formula, system, theory, remark, transition level above valence band of Si (+2/+1) [eV], transition level above valence band of Si (+1/0) [eV]
a Si vacancy near the interface of SiO2 on Si(001) (model 3), "8.8 Å into the Si from interface 2, at a site bonded to 4 Si", DFT-r2SCAN, one site in one model; one charge is only metastable; the same calculation in HSE06 missed its lab check, -0.31, -0.06